We ran r2SCAN-D4/SMD//B3LYP-D4 on the breaking of the Si-Sn bond in a cluster model of SiGeSn, SiF$_3$-SnH$_3$, on reaction with HF in the aqueous phase (3 further explicit waters, etchant at 1 mol/L, associative path) (remark: this method missed its lab check; no saddle was found, so a constrained structure stands in for it) and found that its Gibbs energy of the third transition state relative to the separated reactants (Si-O forms and H transfer, 25 °C) is 32.7 kJ/mol. When the aqueous cleavage of the Si-F bond of Si(OSiH3)3-F (a cluster model of fluorinated SiO2) by water (3 further explicit waters, in pure water, associative path) is calculated with LC-ωPBE-D3(BJ)/SMD//B3LYP-D4 (remark: this method missed its lab check), the Gibbs energy of the reactant complex relative to the separated reactants (25 °C) is 22.2 kJ/mol, the Gibbs energy of the first transition state relative to the separated reactants (Si-O forms, 25 °C) is 48.0 kJ/mol, the Gibbs energy of the first intermediate relative to the separated reactants (adduct, 25 °C) is 43.0 kJ/mol, the Gibbs energy of the second transition state relative to the separated reactants (3 H transfers, 25 °C) is 56.3 kJ/mol, the Gibbs energy of the second intermediate relative to the separated reactants (adduct, 25 °C) is 47.7 kJ/mol and the Gibbs energy of the third intermediate relative to the separated reactants (adduct, 25 °C) is 60.0 kJ/mol. When the reaction Si-O + H2S → Si-SH + H-O of one molecule with one Si-O bond in amorphous-phase SiO$_2$ (at one 1.64 Å bond picked for a low product, with the attacked Si bonded to 4 O, and the leaving O to 2 Si at an angle of 128° to the bond) is calculated with PBE0-D3(BJ) on r2SCAN+rVV10 geometries (remark: the same calculation in r2SCAN+rVV10 missed its lab check on reaction energies; a learned potential made the glass), the reaction energy (from the free gas and the empty glass, negative if favourable) is -0.14 eV. When a wurtzite GaN (10-10) slab model (space group P63mc, 6 cation layers, no substrate) (2×1 cell, with 2 NH3 taken up on each face per 33 Å² cell) is calculated with LDA on r2SCAN+rVV10 geometries (remark: not checked against measurements), the surface energy (mean of both faces, relative to the crystal and free NH3 at 0 K) is -0.28 J/m2, the energy relative to the bulk wurtzite (P63mc) phase and free NH3 at 0 K is -48.6 meV per cation and the energy change from the bare film (per NH3 taken up, negative if favorable) is -2.267 eV. When the complex formed by In at a substitutional site and Fe at an interstitial site (In$_\text{Si}$–Fe$_\text{i}$) in Si (charge 0, spin 3/2, about C2v symmetry, nucleus: Fe with 9 Si at 2.42 to 2.81 Å and 1 In at 2.74 Å, part of the defect and with the most spin) is calculated with HSE06 hybrid DFT, the net spin on the atom (in its Voronoi cell) is 2.749 electrons, the net s spin on the atom (in its PAW sphere) is 0.017 electrons, the net p spin on the atom (in its PAW sphere) is 0.015 electrons and the net d spin on the atom (in its PAW sphere) is 2.685 electrons. When a dangling bond on a Ga atom back-bonded to two Sb and one O, near the interface between Al$_2$O$_3$ and GaSb(001) terminated by Ga (0.2 Å into the GaSb from interface 1, the upper cation-terminated (001) face of GaSb against Al2O3, total charge 0, reaction: Ga• + H2 → Ga-H + H) is calculated with HISS + transition-state theory with a kT/h prefactor (remark: one path at one site in one model; the released atom ends up bonded, not free; not checked against measurements), the log10 of the zero-point-corrected forward rate per second (at 125 °C) is -4.9 and the log10 of the zero-point-corrected forward rate per second (at 400 °C) is 2.6. When the reaction AlI3* → Al vacancy + AlI3(g) at a top Al atom (originally bonded to 2 O and 2 F) on amorphous Al2O3 with 7.2 F per nm² (1.11 nm² cell) is calculated with HSE06-D3(BJ)//r2SCAN+rVV10 (remark: not checked against measurements; a state may be metastable; one patch of a glass that a learned potential made; the surface is metastable, as it has a lower form), the desorption energy of the etch product is 2.33 eV. When the reaction [C4H9S]* + RuCp2 → C5H5* + [C4H9S]Ru(C5H5) (RuCp2 = bis(cyclopentadienyl)ruthenium) at a full inhibitor layer of butanethiol (bound by BuSH → C4H9S* + ½ H2; 6.1 per nm²), less one molecule per cell, on bare Cu(111) surface (1.48 nm² cell) is calculated with optB88-vdW//r2SCAN+rVV10 (remark: not checked against measurements; from a constrained structure, not a true saddle; the products lie above the transition state; the top may be a constrained point on the way into the layer), the transition-state energy (relative to the separated reactants) is 1.97 eV. We ran DFT (PBEsol) on the band of the Hf-Cl stretch of Cl bonded to Hf (2 modes per cell) at the reacting site after the step HfCl4 → HfCl3* + Cl* on pristine Ge(100) in the p(2×2) asymmetric-dimer structure (1.3 nm² cell) (remark: not checked against measurements; the product may have lower forms; rough, from few k-points) and found that its infrared intensity (per cell, summed over both in-plane directions) is 210 km/mol. We ran rev-vdW-DF2 on Zn adatom overlayer on Rh(111) (1.01 nm² cell) (remark: not checked against measurements) and found that its mean adsorption energy per adsorbate (negative if bound) (1.0 per nm²) is -1.69 eV, its mean adsorption energy per adsorbate (negative if bound) (15.9 per nm²) is -1.94 eV and its mean adsorption energy per adsorbate (negative if bound) (18.9 per nm²) is -1.62 eV. We ran transition-state theory on HSE06-D3(BJ)//r2SCAN+rVV10 on the reaction Si2H6(g) → SiH3* + SiH3* (dissociative adsorption) at the two atoms of one dimer (bare Si and bare Si) on H-covered silicon (001) surface with 2×1 periodicity, apart from the reaction site, containing one As atom in the nearest like top-layer site not bonded to the reaction site (no H on As, 2.36 nm² cell) (remark: r2SCAN+rVV10 missed its lab check on barriers) and found that its log10 of the rate of crossing the barrier in s⁻¹ (from the gas at 1 Torr, per free site, 400 °C) is 2.4, its log10 of the rate of crossing the barrier in s⁻¹ (from the gas at 1 Torr, per free site, 600 °C) is 2.4, its log10 of the rate of crossing the barrier in s⁻¹ (from the gas at 1 Torr, per free site, 800 °C) is 2.4, its log10 of the rate of crossing the barrier in s⁻¹ (from the gas at 1 Torr, per free site, 1000 °C) is 2.5, its log10 of the rate constant of crossing the barrier in s⁻¹ (from the adsorbed state, 400 °C) is 8.7 and its log10 of the rate constant of crossing the barrier in s⁻¹ (from the adsorbed state, 600 °C) is 9.6. When oxygen at the [1-10] tilt Σ11 (113) symmetric coincidence-site-lattice grain boundary in FCC Ir (most stable interstitial site, one solute atom per 0.86 nm²) is calculated with r2SCAN meta-GGA (remark: this method missed its lab check), the segregation energy from a substitutional site in bulk Ir (negative if bound) is -0.13 eV. When the gas-phase reaction [PbMe2]2 → 2 PbMe2 is calculated with ωB97M-V//PBE0-D3(BJ) (remark: not checked against measurements), the dissociation enthalpy at 298 K is 48.2 kJ/mol, the Gibbs energy of reaction at 298 K and 1 bar is 0.0 kJ/mol, the Gibbs energy of reaction at 500 K and 1 bar is -35 kJ/mol and the Gibbs energy of reaction at 700 K and 1 bar is -69 kJ/mol. When gaseous Mo(NEtMe)6 is calculated with PBE0-D3(BJ), the dipole moment is 0.08 D, the HOMO energy is -5.40 eV, the calculated HOMO-LUMO gap is 3.70 eV, the zero-point energy is 1753.8 kJ/mol, the standard entropy at 298 K is 851 J/(mol K) and the harmonic wavenumber of the strongest infrared band is 2963 cm-1. When Mo(NH$_2$)F$_2$* + H* → Mo(NH$_2$)F* + HF* on the Mo/N-terminated β-Mo$_2$N(001) surface is calculated with r2SCAN+rVV10//rev-vdW-DF2 (remark: this method puts whole depositions too far uphill), the reaction energy (each species adsorbed separately) is 1.61 eV. We ran DFT (PBEsol) on Fe_4 cluster on the clean Ti-terminated TiN(111) surface (lowest heaped or upright form) (remark: the slab's magnetism may be an artefact; its magnetic state differs between methods) and found that its shortest Fe-Fe distance within the cluster is 2.21 Å, its shortest distance to a surface Ti atom is 2.49 Å, its net Bader charge on the cluster is -1.70 e, its net Hirshfeld spin moment on the cluster is 10.0 μB and its adhesion energy against the free cluster frozen in this shape (positive if bound) is 9.33 eV. When SiMe3F adsorbed on bare cubic TaN(100), distorted (coverage 0.65 per nm², reacted: split into SiC3H9 (on N) and F (on Ta), 1 Si-F bond opened) is calculated with r2SCAN+rVV10 (remark: this method missed its lab check; the thin slab distorts; the surface is metastable, as it has a lower form; other products may be lower), the reactive adsorption energy from the gas (negative if exothermic) is -1.68 eV. We ran LAK with a full core hole on r2SCAN geometries on an O atom (neighbours Ga at 1.97 Å (which has 5 O), Zn at 2.12 Å (5 O), In at 2.19 Å (5 O), In at 2.23 Å (6 O)) in amorphous In-Ga-Zn-O (In:Ga:Zn = 4:1:1) (defect-free, quenched sample 4, 1 eV broadening, energy scale calibrated to ZnO's measured peak) (remark: such values missed their lab check; a learned potential made the glass) and found that its onset of the O K-edge absorption (where the cross-section reaches 0.25 Mb) is 531.54 eV, its centroid of the O K-edge absorption (over 528 to 548 eV) is 538.40 eV, its peak energy of the O K-edge absorption (1st of 4 peaks) is 532.9 eV, its peak energy of the O K-edge absorption (2nd of 4 peaks) is 535.8 eV, its peak energy of the O K-edge absorption (3rd of 4 peaks) is 538.8 eV and its peak energy of the O K-edge absorption (4th of 4 peaks) is 544.6 eV. When the reaction O-H* + HfCpCl3 → O-Hf(C5H5)Cl2* + HCl (HfCpCl3 = trichloro(cyclopentadienyl)hafnium) at a full inhibitor layer of bis(dimethylamino)dimethylsilane (bound by SiMe2(NMe2)2 + H* → SiC4H12N* + C2H7N; 1.7 per nm²), less one molecule per cell, on amorphous HfO2 with 6.7 OH per nm² (1.19 nm² cell) is calculated with HSE06-D3(BJ)//r2SCAN+rVV10 (remark: not checked against measurements; one patch of a glass that a learned potential made), the reaction energy (from the separated reactants to the adsorbed products) is -1.08 eV. We ran HSE06 on r2SCAN+rVV10 geometries on tetragonal (P42/nmc) ZrO2 with Ge on 6.25% of the cation sites (clamped to the polar phase's (001) plane at +2% biaxial strain, in its own lowest orientation, one quasi-random Zr30Ge2O64 cell) (remark: not checked against measurements; the tetragonal cell is distorted, and is tetragonal only on average) and found that its calculated band gap (counting any defect levels) is 5.73 eV. We ran r2SCAN+rVV10 on a vacuum-separated Hf$_{0.5}$Zr$_{0.5}$O$_2$ (101) slab containing 8 cation planes and constructed from the non-centrosymmetric orthorhombic structure (space group Pca2_1) (polar axis c, Hf and Zr in alternate planes, with 2 H2O taken up on each face per 37 Å² cell) (remark: not checked against measurements; it may have no barrier to the lower form; only metastable) and found that its mean cation Bader charge in cation layer 7 (counted from the polarization's positive face) is 2.69 e and its mean cation Bader charge in cation layer 8 (counted from the polarization's positive face) is 2.67 e. When P21/c ZrO$_2$ with 6.25% of the cations replaced by Ti (clamped to the polar phase's (001) plane at +1% biaxial strain, in its own lowest orientation, one quasi-random Zr30Ti2O64 cell) is calculated with r2SCAN+rVV10 (remark: not checked against measurements), the mean static permittivity (at fixed strain) is 22.0, the static permittivity normal to the film (at fixed strain, with its long axis along the film's normal and its twofold axis in the film's plane) is 17.7, the mean optical permittivity is 5.03, the lowest principal static permittivity (at fixed strain) is 17.2, the middle principal static permittivity (at fixed strain) is 24.1 and the highest principal static permittivity (at fixed strain) is 24.8. When an adatom of Mo on the Se face on free-standing monolayer MoSSe (Janus 2H) is calculated with r2SCAN+rVV10, the most stable charge with Fermi level in mid gap is 0.00 e. When a substrate-free ZrO$_2$ film 6 cation layers thick, cut parallel to the (010) plane of the monoclinic P21/c crystal (at +3% biaxial strain, bare) is calculated with one-shot HSE06 on r2SCAN+rVV10 orbitals and geometries (remark: not checked against measurements; the k-mesh can miss a band edge), the ionisation energy (mean of both faces) is 8.58 eV, the electron affinity (mean of both faces) is 3.42 eV and the calculated band gap (counting any surface states) is 5.16 eV. When an O atom (neighbours Ga at 1.84 Å (which has 4 O), In at 2.10 Å (4 O), In at 2.14 Å (4 O); 3.48 Å from the defect) at an O vacancy (charge 0; the missing O was bonded to 3 In and 1 Zn; nearest metals In at 1.7 Å, Zn at 2.0 Å, In at 2.5 Å, In at 2.9 Å and In at 2.9 Å) in low-density a-InGaZnO$_4$ (ρ = 5.53 g/cm³) is calculated with r2SCAN ΔSCF (remark: not checked against measurements; a learned potential made the glass), the core-level O 1s binding-energy shift (relative to its element's mean in the defect-free film) is 0.30 eV. We ran ωB97M-V//ωB97X-D3(BJ) on the gas-phase dissociation TMDSO⁺ → CH3SiHOSiH(CH3)2 + CH3⁺ (parent molecule: 1,1,3,3-tetramethyldisiloxane) (remark: not checked against measurements) and found that its dissociation energy at 0 K is 4.39 eV. When an In atom (bonded to 5 O; 2.66 Å from the defect) at interstitial H (charge +1; as a hydroxyl; nearest metals Ga at 2.4 Å, Ga at 2.5 Å, Ga at 2.6 Å, Ga at 2.6 Å and In at 2.7 Å) in amorphous In-Ga-Zn-O (In:Ga:Zn = 1:4:1) is calculated with HSE06 on r2SCAN geometries (remark: such values missed their lab check, which had only other elements; a learned potential made the glass), the quadrupole coupling C_Q of ¹¹⁵In is -239 MHz. When the gas-phase ion-pair formation e⁻ + SnMe2(OH)2 → SnMe(OH)2⁺ + CH3⁻ + e⁻ is calculated with r2SCAN-D4//ωB97X-D3(BJ) (remark: not checked against measurements), the thermochemical threshold energy at 0 K is 10.00 eV. When Mn_Ga at the (111) CTB in GaP in #216 (a rotation twin, charge -1) is calculated with HSE06 on r2SCAN geometries (remark: not checked against measurements), the segregation energy (on the site nearest the fault plane, negative if bound, from the side of the polar fault on which the guest's energy is lower) is -0.020 eV. When the gas-phase dissociation Bi(NMe2) → Bi + NMe2 is calculated with B2GP-PLYP-D3(BJ)//ωB97X-D3(BJ) (remark: not checked against measurements; a ground state's spin is unsure), the bond dissociation energy at 0 K is 1.61 eV. We ran r2SCAN-D4//ωB97X-D3(BJ) on gaseous ZrCl4(PMe3) (name: tetrachloro(trimethylphosphine)zirconium) (remark: not checked against measurements) and found that its vertical ionization energy is 8.94 eV, its adiabatic ionization energy is 8.17 eV, its vertical electron affinity is 0.74 eV, its adiabatic electron affinity is 1.22 eV and its anion vertical detachment energy is 1.53 eV. We ran optB88-vdW//rev-vdW-DF2 on SiOH on Ru(10-15) (remark: the same calculation in rev-vdW-DF2 missed its lab check) and found that its formation energy (against H2O(g), SiH4(g) and H2(g)) is -3.17 eV.